Calculated properties

Q: What does optB88-vdW//r²SCAN+rVV10 give for tricarbonyl(trimethylenemethane)ruthenium adsorbed on a full inhibitor layer of methanesulfonic acid (bound by MeSO3H + OH* → CH3SO3* + H2O; 3.4 per nm²) on amorphous SiO2 surface bearing 4.1 OH groups per nm² (surface cell area 1.45 nm²) (remark: not checked against measurements; one patch of a glass that a learned potential made; the slab has a lower form)?
A: The molecular adsorption energy (negative if bound) is -0.83 eV.